{"formula": "α-beryllia", "case": "In at the Be position, 1-in-18 replacement", "xc": "PBEsol+D3(BJ)", "remark": "doubtful", "total spin moment ms of the cell [Bohr magnetons]": 0.258, "maximum local spin moment [Bohr magnetons]": 0.058}
{"formula": "wolframite InTaO4", "sg": "P2/c", "case": "Hg substituting for In, 1 in 8", "xc": "EV93", "total spin moment ms of the cell [Bohr magnetons]": 0.997, "maximum local spin moment [Bohr magnetons]": 0.205}
{"formula": "YSc2AlN4", "sg": "R-3m, rhombohedral", "case": "neutral Al monovacancy, supercell of 32 atoms", "xc": "LDA", "remark": "doubtful: the moment doesn't fit the electron count, so bands are partly filled on this k-mesh", "total spin moment ms of the cell [Bohr magnetons]": 1.208, "maximum local spin moment [Bohr magnetons]": 0.110}
{"formula": "cadmium sulphide", "sg": "R3m, rhombohedral", "case": "neutral H interstitial defect, supercell of 24 atoms", "xc": "r2SCAN+D3(BJ)", "remark": "doubtful: the moment doesn't fit the electron count, so bands are partly filled on this k-mesh", "total spin moment ms of the cell [Bohr magnetons]": 0.778, "maximum local spin moment [Bohr magnetons]": 0.149}
{"formula": "CuCNS", "sg": "P63mc, hexagonal", "case": "Te at the Cu position, 1-in-8 replacement", "xc": "PBEsol", "total spin moment ms of the cell [Bohr magnetons]": 0.998, "maximum local spin moment [Bohr magnetons]": 0.291}
{"formula": "zircon-type scandium vanadate", "case": "Hf at the vanadium position, 1-in-8 replacement", "xc": "r2SCAN", "total spin moment ms of the cell [Bohr magnetons]": 1, "maximum local spin moment [Bohr magnetons]": 0.131}
{"formula": "MgInVO4", "sg": "Imma, orthorhombic", "case": "Cd at the In position, 1-in-4 replacement", "xc": "HSE12s", "total spin moment ms of the cell [Bohr magnetons]": 7, "maximum local spin moment [Bohr magnetons]": 1.685}
{"formula": "MgGeAs2", "sg": "I-42d", "case": "Co substituting for Mg, 1 in 8", "xc": "LDA", "total spin moment ms of the cell [Bohr magnetons]": 2.966, "maximum local spin moment [Bohr magnetons]": 1.894}
{"formula": "VNbW2O10", "sg": "P4mm, tetragonal", "case": "neutral vanadium-on-W antisite, supercell of 28 atoms", "xc": "r2SCAN+D3(BJ)", "total spin moment ms of the cell [Bohr magnetons]": 1.081, "maximum local spin moment [Bohr magnetons]": 0.674}
{"formula": "Ga4BNP4", "sg": "R3m", "case": "Pb substituting for Ga (site 4 of 4), 1 in 12", "xc": "PBEsol", "remark": "doubtful", "total spin moment ms of the cell [Bohr magnetons]": 0.083, "maximum local spin moment [Bohr magnetons]": 0.014}
{"formula": "K3AlO3", "sg": "C2/m, monoclinic", "case": "Ge at the Al position, 1-in-4 replacement", "xc": "PBEsol", "total spin moment ms of the cell [Bohr magnetons]": 0.955, "maximum local spin moment [Bohr magnetons]": 0.110}
{"formula": "Hg3Zn4S7", "sg": "I-4m2", "case": "neutral Hg vacancy (site 1 of 2), 28-atom cell", "xc": "SOGGA", "remark": "doubtful", "total spin moment ms of the cell [Bohr magnetons]": 0.393, "maximum local spin moment [Bohr magnetons]": 0.039}